## monocalcium aluminate [P2₁/m], rhenium at the aluminum position (site 1 of 2), 1 of 8 replaced
MACE-MPA-0 (machine-learned potential) results
substitution energy: 7.10 eV

## Ga₂B₃P₅ [Imm2], tin at the phosphorus position (next to 1 B), 1 of 15 replaced
r2SCAN+rVV10 results
substitution energy: 2.73 eV

## Na₂PdS₂ [Cmc2₁], cadmium at the sodium position (7-fold site), 1 of 12 replaced
DFT-LDA results
remark: doubtful: it includes the strain energy of another functional's geometry
substitution energy: 1.64 eV

## skutterudite iridium triphosphide, lead at the phosphorus position, 1 of 24 replaced
r2SCAN meta-GGA results
substitution energy: 3.09 eV

## VPt₃ [Pm3̄m], niobium at the vanadium position, 1 of 8 replaced
PET-OMat-S (machine-learned potential) results
substitution energy: -0.51 eV

## Ba₂Ti₅O₉ [P4/mmm], lanthanum at the barium position, 1 of 4 replaced
PET-OMAD-S (machine-learned potential) results
substitution energy: 1.23 eV

## Cd₄ZnSeTe₄ [I4̄m2], gallium at the cadmium position (next to 4 Te), 1 of 20 replaced
MACE-MPA-0 (machine-learned potential) results
substitution energy: 0.62 eV

## ZrPdGe [Pnma], aluminum at the germanium position, 1 of 8 replaced
HSE06 hybrid DFT results
substitution energy: 0.77 eV

## MgYAu₂ [P6₃/mmc], silver at the magnesium position, 1 of 8 replaced
SCAN+rVV10 results
remark: doubtful: it includes the strain energy of another functional's geometry
substitution energy: 1.04 eV

## Ba3LaTa2O9 [P-3m1], Ti substituting for Ta, 1 in 6
GGA-PBEsol results
substitution energy: -1.41 eV

## Mn₃Au₄ [I4/mmm], vanadium at the manganese position (14-fold site), 1 of 15 replaced
GGA-PBEsol results
remark: not the ground state
substitution energy: 0.32 eV

## Bi₂Sb₂STe₅ [Cm], selenium at the tellurium position (site 5 of 5), 1 of 15 replaced
DFT-LDA results
remark: doubtful: it includes the strain energy of another functional's geometry
substitution energy: -0.11 eV

## Ni₂In₂Bi [P3m1], silver at the bismuth position, 1 of 6 replaced
r2SCAN+SOC results
remark: doubtful: it includes the strain energy of another functional's geometry
substitution energy: -0.84 eV

## scrutinyite (lead dioxide), bismuth at the lead position, 1 of 8 replaced
r2SCAN meta-GGA results
substitution energy: -0.54 eV

## Ru2CoNiAl4 [P4/mmm], Mn substituting for Ru (site 1 of 2), 1 in 8
GGA-PBEsol results
substitution energy: 1.37 eV

## AgCd2AlS4 [I-42m], Hg substituting for Al, 1 in 4
vdW-DF2 results
remark: doubtful: it includes the strain energy of another functional's geometry
substitution energy: 4.64 eV